First-principles data

[rev-vdW-DF2] Mg in place of one Sc atom 4.8 Å below the Sc-terminated ScSi(010) surface, axes c < a < b (remark: run without spin, though it may be magnetic): h_Mg above the clean-surface top atomic plane = -4.75 Å, Mg displacement from the ideal lattice site = 0.07 Å, distance between Mg and the closest Si atom = 2.73 Å, Bader charge of the magnesium atom = 1.50 e, largest host-lattice atomic displacement u_max = 0.06 Å